Formula	Space group	Method	N(EF) [per eV per atom]
As2MnPd7Sb2	I4/mmm	r2SCAN	0.38
As2PtS3Sc6	C2/m	r2SCAN	0.53
PbTe	Pm-3m	r2SCAN+rVV10	0.58
As3La2Sr	P-3m1	r2SCAN+rVV10	0.84
GaTi4S8	F-43m	r2SCAN	0.20
C3Nb4S3Ti2	C2/c	r2SCAN	0.30
FeMn	Pmmn	r2SCAN	0.41
Ba2BiGaP	P2_1/m	r2SCAN+rVV10	0.42
V4W5	C2/m	r2SCAN	0.68
Ba4GePd3	Pmm2	r2SCAN	0.52
Ta2Nb3Mo3	Immm	r2SCAN	0.74
AsMn3	Cmcm	r2SCAN	0.57